PBEsol+D3 run on SiO₂ (silica) (space group P6₂22, hexagonal) (remark: doubtful: it includes the strain energy of another functional's geometry) finished: energy difference ΔE with respect to the C2221 phase = -1.77 meV atom⁻¹